Computed values

formula & space group & system & theory & result \\
\hline
HfGeO$_4$ & P2$_1$2$_1$2 & (001) surface, film thickness 11.0 Å & MS0 & ionization energy 4.44 eV \\
CuAl$_4$ & R$\bar{3}$m & (10$\bar{1}$1) surface, film thickness 7.3 Å & HSE06 & E$_{vac}$ − E$_F$ 4.38 eV \\
LaPdMnGe$_2$ & I$\bar{4}$m2 & - & PBEsol & DOS within ~0.4 eV of E$_F$ 0.581 states/eV per atom; spin polarization ratio near the Fermi energy -3.39 %; maximum local spin moment 3.359 μB \\
CaRuSn & P4/nmm & (100) surface, film thickness 9.0 Å & HISS & E$_{vac}$ − E$_F$ 3.61 eV \\